Calculated properties

## Si on Hf's site near the interface of HfO2/SiO2 on Si(001), 0.1 Å into the amorphous SiO2 from interface 3, the second interface of SiO2 with HfO2, at a site bonded to 7 O, Fermi level at the VBM of Si, against Si and hcp Hf
DFT-r2SCAN results
remark: one site in one model; includes a wider rearrangement of the stack; not checked against measurements
formation energy of the defect with charge q = 0: 3.23 eV

## adsorbed Ir(CH₂CHCH)(CO)₃ on Ir(100)
RPBE//rev-vdW-DF2 results
remark: the same calculation in rev-vdW-DF2 missed its lab check
formation energy taking Ir(s), CH₄(g), H₂O(g) and H₂(g) as the reference states: 7.06 eV

## O vacancy near the SiO₂/polar-Al₀.₂₅Ga₀.₇₅N interfaces, a-SiO₂/Al₀.₂₅Ga₀.₇₅N(000-1) N-face, interface 2, 4.7 Å into the a-SiO₂, site bonded to 2 Si, EF = E_VBM(Al₀.₂₅Ga₀.₇₅N), O₂ molecule reference
DFT-HSE06 results
remark: one site in one model; not checked against measurements
formation energy of the defect with charge q = 0: 5.25 eV

## CN adsorbed on Mo(321) precovered with 9.0 C per nm², 1.11 nm² cell
r2SCAN+rVV10//rev-vdW-DF2 results
remark: the same calculation in rev-vdW-DF2 missed its lab check on clean surfaces; the surface itself rearranges; the search may have missed a lower arrangement of the layer; may include a further rebuilding of the surface
ΔEf (vs. CH₄(g), NH₃(g), H₂(g)): 1.06 eV
change in E_ads with respect to the pristine surface (positive = less strongly bound): 0.60 eV